Simulation summary

Ga₂Co₃Mg (P4/mmm)
functional: r2SCAN
interband ε2 (0.5 eV): 29
interband ε2 (0.75 eV): 30
interband ε2 (1 eV): 26
interband ε2 (1.25 eV): 26
interband ε2 (1.5 eV): 25
interband ε2 (2 eV): 19

RhMg₂Sc (I4/mmm)
functional: r2SCAN
unscreened plasma energy of free electrons: 4.42 eV
least unscreened plasma energy over polarisations: 4.34 eV
lowest plasmon: 11.82 eV
plasmonic quality −ε1/ε2 at 633 nm: 0.61
sunlight absorbed by an opaque piece: 35 %
daylight through a 10 nm film: 35 %

CaSr₂ (Cmcm)
functional: r2SCAN
magnetisation: 0.001 T
spin polarisation at Fermi level: -42 %

HfAg₄F₁₀ (I4/m)
functional: r2SCAN
log moment slope with log volume: 0.11
hydrostatic bulk modulus: 88.4 GPa

AlAu₂Pd₂ (I4/mmm)
functional: r2SCAN
remark: metallic, and in good metals electrons carry most of the heat
electronic thermal conductivity by Wiedemann Franz at 300 K: 110 W/(m K)
bulk over shear modulus: 4.15
longitudinal sound speed: 3.99 km/s
transverse sound speed: 1.70 km/s
mean sound speed: 1.93 km/s
Debye temperature: 230 K
minimum lattice thermal conductivity: 0.66 W/(m K)

InPd₃Hf₈ (P4/mmm)
functional: r2SCAN
permittivity at 633 nm (ε1): -0.94
permittivity at 633 nm (ε2): 27

C₂₀H₁₂Ag₂O₄ (C2/c)
functional: r2SCAN+rVV10
mean electron effective mass: 14.00 m_e

SnSr₇P₆ (Ibam)
functional: r2SCAN+rVV10
gap slope with pressure: 6.9 meV/GPa
theoretical gap slope with log volume: -0.29 eV
theoretical least direct gap slope with log volume: -0.34 eV
hydrostatic bulk modulus: 41.4 GPa